Computed values

According to r2SCAN+D3(BJ), TaTe2H (R3m) has a hole mass (harmonic mean over directions) of 1.125 m_e.
According to GAM, HgMg3S4 (P-43m, no. 215) has a hole mass (harmonic mean over directions) of 0.614 m_e, a shear modulus (Hill average) of 21.38 GPa, a Young's modulus (Hill average) of 56.37 GPa, an elastic constant C11 of 67.90 GPa and an elastic constant C12 of 43.69 GPa.
At the DFT-r2SCAN level, PbRbSbCl6 (P312, no. 149) shows a hole mass (harmonic mean over directions) of 3.175 m_e.
At the PBEsol+D3(BJ) level, Na6OSe2 (P-3m1, no. 164) shows a hole mass (harmonic mean over directions) of 0.599 m_e.